the study of adsorption in HSE06+D4 (starting from r2SCAN+rVV10's structures) predicts that the (110) face of AgCdInSe3 (C2221) (slab: large) (remark: at this coverage) has a hydrogen adsorption energy E_ads at the HSE06-D4 level of 1.57 eV.
the study of adsorption in HSE06+D4 (starting from r2SCAN+rVV10's structures) predicts that the (101) face of LaSnO (P4/nmm) (slab: large) has a hydrogen adsorption energy E_ads at the HSE06-D4 level of -0.07 eV.